First-principles data

HSE06@PBE predicts that BaCaSn2O6 [P4/mmm] (on the lattice of BaPbSn2O6) has a calculated energy band gap of 2.70 eV.

LAK gives ScAlN2 [P3m1] (+1.5% uniaxial strain along [0001], other dimensions held) a calculated energy band gap of 3.70 eV.

HSE03 predicts that rutile-type cobaltous fluoride ((001) in-plane biaxial strain of +0.8%) has a calculated energy band gap of 4.52 eV.

GW (G0W0@LDA) gives Mg3P2 (trimagnesium diphosphide) [P-3m1] ((0001) in-plane biaxial strain of +1%) a calculated energy band gap of 1.92 eV. Measurements on unstrained Mg3P2 (Ia-3) find a band gap of 1.6 eV (approximate value).

DFT-r2SCAN gives Ta4Ru2N3 [C2/m] (with the lattice vectors of Ta4Nb2N3) a calculated energy band gap of 0.00 eV.

PBE+U gives ZnO (zinc monoxide) [F-43m] a calculated energy band gap of 0.63 eV. Experimentally, it has a band gap of 3.27 eV (zinc blende).

DFT-PBE gives Ta2MoN3 [P-6] (with the lattice vectors of Ta2NbN3) a calculated energy band gap of 0.00 eV.

HSE06@PBE predicts that calcite-type aluminium orthoborate ((0001) in-plane biaxial strain of -1.5%) has a calculated energy band gap of 8.04 eV.